DFT results

| Compound | Symmetry | Theory | Remark | Formation enthalpy [eV/atom] |
|---|---|---|---|---|
| Ag2Cu2O3 | I41/amd | PBEsol | doubtful | -0.37 |
| SrPt2PbGe | P4/nmm | PET-OMAD-S (machine-learned potential) | - | -0.66 |
| AgZn2AlTe4 | I-42m | HSE06 | - | -0.55 |
| Co7Al | Fm-3m | r2SCAN | - | -0.10 |
| Ga4Al3P4As3 | Imm2 | LDA | - | -0.46 |
| AgZr3C2 | P63/mmc | PET-OMat-S (machine-learned potential) | - | -0.67 |
| TiCr2Ag9 | P4/mmm | HSE06 | - | 0.10 |
| TiNi5 | C2/m | HSE06 | - | -0.16 |
| Ag6AlIn3 | Cm | PBEsol | - | 0.00 |
| PdNiInBi | P4mm | rMS-RPBEl | doubtful: it includes the strain energy of another functional's geometry | -0.05 |
| PtNi2In | I-4m2 | r2SCAN+rVV10 | doubtful: it includes the strain energy of another functional's geometry | -0.21 |
| GeH3BrClF | Pnma | HSE06+D3(BJ) | - | -0.44 |
| Zr12Al5InN6 | P-62m | vdW-DF2 | doubtful: it includes the strain energy of another functional's geometry | -1.03 |
| Ca2Sn3O8 | C2/m | SevenNet-l3i5 (machine-learned potential) | - | -2.13 |
| ZnCd3Te4 | Pm-3m | HSE06 | - | -0.34 |
| CdGeIn2O5 | P3m1 | LDA | doubtful: it includes the strain energy of another functional's geometry | -1.40 |